Calculated properties

Pb$_2$CdS$_3$ (space group Immm, #71); r²SCAN; harmonic mean of the directional hole effective masses: 0.298 m_e
Li$_3$AgH$_4$Se$_2$S$_2$ (space group P1, #1), 1:1 superlattice; HSEsol; harmonic mean of the directional hole effective masses: 0.813 m_e
In$_2$Ga$_2$P$_2$AsSb (space group P$\bar{4}$, #81), 2:2 superlattice; r²SCAN; harmonic mean of the directional hole effective masses: 0.125 m_e
Ba$_2$H$_2$O$_2$BrCl (space group P3m1, #156), 2:2 superlattice; r²SCAN+D3(BJ) (remark: doubtful); harmonic mean of the directional hole effective masses: 5.466 m_e